(010) InAl₂N₃ surface [Cc], 14.6 Å film / PBEsol / ionization energy: 5.31 eV